First-principles data

tetragonal CoPt3 (space group I4/mmm), substitutional Zn on the Co site, 1-in-8 replacement
functional: hybrid DFT (HSE06)
remark: doubtful: the run may have ended in a false, metastable or unconverged electronic or spin state
DOS within ~0.4 eV of EF: 0.599 states/eV per atom
degree of spin polarisation around EF: -36.93 %
net spin magnetic moment per cell: 26.29 μ_B
maximum atom-resolved spin moment: 2.492 μ_B

orthorhombic InAl4P2As3 (space group Imm2)
functional: MACE-MPA-0+D3(BJ) (machine-learned potential)
bulk modulus B: 87 GPa

tetragonal Sr2Pd3AuGa4 (space group P-4m2), substitutional In on the Ga site (site 1 of 3), 1-in-16 replacement
functional: TM
remark: doubtful: it includes the strain energy of another functional's geometry
substitutional energy: 0.25 eV

SrPtZn (space group P-62m), (10-10) surface, 6.3 Å film
functional: DFT (r2SCAN)
vacuum work function: 2.46 eV